We ran LC-ωPBE-D3(BJ)/SMD//B3LYP-D4 on Ge–Si bond oxidation in Ge(SiH3)(OH)2-SiH3 (SiGe model cluster) by aqueous HO2⁻ (multistep oxidation in 1 M etchant with 3 extra explicit solvent waters) (remark: this method missed its lab check) and found that its Gibbs energy of the fourth transition state relative to the separated reactants (Ge-O forms and O-O breaks, 25 °C) is 63.2 kJ/mol and its Gibbs energy of the product complex relative to the separated reactants (25 °C) is -451.9 kJ/mol.
When the aqueous reaction Si(NH2)(OH)2-NHSiH3 + OH⁻ (Si–N scission, SiN_x cluster model) (3 added explicit waters, c(etchant) = 1 mol/L, along the associative path) is calculated with ωB97M-V/SMD//B3LYP-D4 (remark: this method missed its lab check; in ωB97M-V/SMD it lies below a neighboring minimum, so is no barrier from that side), the Gibbs energy of the fourth transition state relative to the separated reactants (H transfer, 25 °C) is 40.4 kJ/mol and the Gibbs energy of the fifth transition state relative to the separated reactants (Si-N breaks and H transfer, 25 °C) is 39.4 kJ/mol.
We ran PBE0-D3(BJ)/SMD//B3LYP-D4 on the silicon nitride wet-etch step in which aqueous F⁻ with NH4⁺ breaks the Si-N bond of the model cluster SiF3-N(SiH3)2 (associative route in 1 M pre-associated etchant with 3 extra explicit solvent waters) (remark: this method missed its lab check) and found that its Gibbs energy of the fourth transition state relative to the separated reactants (2 H transfers, 25 °C) is 1.4 kJ/mol, its Gibbs energy of the fourth intermediate relative to the separated reactants (adduct, 25 °C) is -23.3 kJ/mol, its Gibbs energy of the fifth transition state relative to the separated reactants (Si-N breaks, 25 °C) is -18.2 kJ/mol and its Gibbs energy of the product complex relative to the separated reactants (25 °C) is -45.7 kJ/mol.
We ran LC-ωPBE-D3(BJ)/SMD//B3LYP-D4 on the aqueous cleavage of the Si-N bond of Si(NH2)2F-NHSiH3 (a cluster model of silicon nitride) by water (helped by acetic acid) (3 added explicit waters, c(etchant) = 1 mol/L, along the associative path) (remark: this method missed its lab check) and found that its Gibbs energy of the fourth transition state relative to the separated reactants (Si-N breaks, 25 °C) is -11.0 kJ/mol and its Gibbs energy of the product complex relative to the separated reactants (25 °C) is -83.8 kJ/mol.
When the aqueous SiF3-F + NH3 reaction (Si-F cleavage) (3 added explicit waters, c(etchant) = 1 mol/L, along the associative path) is calculated with LC-ωPBE-D3(BJ)/SMD//B3LYP-D4 (remark: this method missed its lab check), the Gibbs energy of the fourth transition state relative to the separated reactants (Si-F breaks and 3 H transfers, 25 °C) is 5.5 kJ/mol and the Gibbs energy of the product complex relative to the separated reactants (25 °C) is -17.7 kJ/mol.
When the aqueous cleavage of the Si-N bond of Si(NH2)2(OH)-N(SiH3)2 (a cluster model of silicon nitride) by water (helped by H3PO4) (3 further explicit waters, etchant at 1 mol/L, associative path) is calculated with LC-ωPBE-D3(BJ)/SMD//B3LYP-D4 (remark: this method missed its lab check; in ωB97M-V/SMD it lies below a neighboring minimum, so is no barrier from that side), the Gibbs energy of the fourth transition state relative to the separated reactants (H transfer, 25 °C) is -68.3 kJ/mol and the Gibbs energy of the seventh transition state relative to the separated reactants (H transfer, 25 °C) is -17.0 kJ/mol.
When the aqueous cleavage of the Si-N bond of Si(OH)3-NHSiH3 (a cluster model of silicon nitride) by F⁻ (3 further explicit waters, etchant at 1 mol/L, associative path) is calculated with r2SCAN-D4/SMD//B3LYP-D4 (remark: this method missed its lab check), the Gibbs energy of the fourth transition state relative to the separated reactants (Si-N breaks, 25 °C) is 40.3 kJ/mol and the Gibbs energy of the product complex relative to the separated reactants (25 °C) is -15.4 kJ/mol.
We ran PBE0-D3(BJ)/SMD//B3LYP-D4 on the aqueous-phase peracetic acid oxidation of the Ge-Sn bond in a GeF3-SnH3 cluster representing GeSn (multistep oxidation in 1 M etchant with 3 extra explicit solvent waters) (remark: this method missed its lab check) and found that its Gibbs energy of the fourth transition state relative to the separated reactants (Sn-O forms and Sn-O breaks, 25 °C) is 37.6 kJ/mol, its Gibbs energy of the fourth intermediate relative to the separated reactants (with the bond broken and nothing in its place, 25 °C) is 35.8 kJ/mol, its Gibbs energy of the fifth transition state relative to the separated reactants (Ge-O forms and O-O breaks, 25 °C) is 83.0 kJ/mol and its Gibbs energy of the product complex relative to the separated reactants (25 °C) is -349.9 kJ/mol.
When the neutral hydrolysis of the Si-O bond in the silicon oxynitride cluster model Si(NH2)3-OSiH3 in water (in neat water with 3 additional explicit waters, associative route) is calculated with ωB97M-V/C-PCM//B3LYP-D4 (remark: this method missed its lab check), the Gibbs energy of the fourth transition state relative to the separated reactants (Si-O forms, 25 °C) is 58.2 kJ/mol, the Gibbs energy of the fourth intermediate relative to the separated reactants (adduct, 25 °C) is -3.2 kJ/mol, the Gibbs energy of the fifth transition state relative to the separated reactants (Si-O breaks, 25 °C) is 45.8 kJ/mol and the Gibbs energy of the product complex relative to the separated reactants (25 °C) is -4.4 kJ/mol.
When the nucleophilic cleavage by F⁻ of the Si–N bond in the Si(OH)3-NH2 cluster model of Si3N4 in aqueous media (2 added explicit waters, c(etchant) = 1 mol/L, along the associative path) is calculated with LC-ωPBE-D3(BJ)/SMD//B3LYP-D4 (remark: this method missed its lab check), the Gibbs energy of the fourth transition state relative to the separated reactants (Si-N breaks, 25 °C) is 19.1 kJ/mol and the Gibbs energy of the product complex relative to the separated reactants (25 °C) is -9.4 kJ/mol.
When the aqueous cleavage of the Si-O bond of SiF3-OSiH3 (a cluster model of SiO2) by HF with H3PO4 (3 further explicit waters, etchant at 1 mol/L, its parts already together, associative path) is calculated with PBE0-D3(BJ)/SMD//B3LYP-D4 (remark: this method missed its lab check), the Gibbs energy of the fourth transition state relative to the separated reactants (Si-O breaks and H transfer, 25 °C) is 35.4 kJ/mol and the Gibbs energy of the product complex relative to the separated reactants (25 °C) is 17.3 kJ/mol.
When the acid hydrolysis of the Si–C bond in Si(OH)3-CH2SiH3 (a cluster model of SiC or SiCO) by H3O⁺ in aqueous solution (microsolvated by 3 additional H2O, c(etchant) = 1 mol/L, dissociative path) is calculated with ωB97M-V/SMD//B3LYP-D4 (remark: this method missed its lab check; no saddle was found, so a constrained structure stands in for it; probably too high, as the hydronium must stay beside the bond), the Gibbs energy of the fourth transition state relative to the separated reactants (Si-O forms, 25 °C) is 129.1 kJ/mol.
We ran r2SCAN-D4/SMD//B3LYP-D4 on Si-N bond scission by aqueous H3PO4 in Si(NH2)2F-N(SiH3)2 (a model cluster for Si3N4) (3 added explicit waters, c(etchant) = 1 mol/L, along the associative path) (remark: this method missed its lab check; in ωB97M-V/SMD it lies below a neighboring minimum, so is no barrier from that side) and found that its Gibbs energy of the fourth transition state relative to the separated reactants (H transfer, 25 °C) is -77.2 kJ/mol.
We ran ωB97M-V/SMD//B3LYP-D4 on aqueous Si–N cleavage of the Si(NH2)3-N(SiH3)2 cluster model of SiN_x with water as the reactant and NH3 as the promoter (3 added explicit waters, c(etchant) = 1 mol/L, along the associative path) (remark: this method missed its lab check) and found that its Gibbs energy of the fourth transition state relative to the separated reactants (H transfer, 25 °C) is 61.6 kJ/mol, its Gibbs energy of the fourth intermediate relative to the separated reactants (adduct, 25 °C) is 48.2 kJ/mol, its Gibbs energy of the fifth transition state relative to the separated reactants (Si-N breaks, 25 °C) is 48.4 kJ/mol and its Gibbs energy of the product complex relative to the separated reactants (25 °C) is -30.5 kJ/mol.
When the aqueous cleavage of the Sn-O bond of Sn(OH)3-OSn(OH)3 (a cluster model of SnO2) by NH2OH (by its O) (3 further explicit waters, etchant at 1 mol/L, a path on which the metal first binds the new group) is calculated with ωB97M-V/SMD//B3LYP-D4 (remark: this method missed its lab check; no saddle was found, so a constrained structure stands in for it; includes the metal's uptake of water; the metal may hold too few waters; forms with a further bridge, which can be much lower, were left out), the Gibbs energy of the fourth transition state relative to the separated reactants (Sn-O breaks, 25 °C) is -46.9 kJ/mol.
We ran r2SCAN-D4/SMD//B3LYP-D4 on Si nitride Si-N bond cleavage by H3PO4 + H3O⁺ (Si(NH2)2(OH)-NHSiH3 cluster, water as solvent) (associative route in 1 M pre-associated etchant with 3 extra explicit solvent waters) (remark: this method missed its lab check; no saddle was found, so a constrained structure stands in for it) and found that its Gibbs energy of the fourth transition state relative to the separated reactants (Si-N breaks, 25 °C) is -51.1 kJ/mol.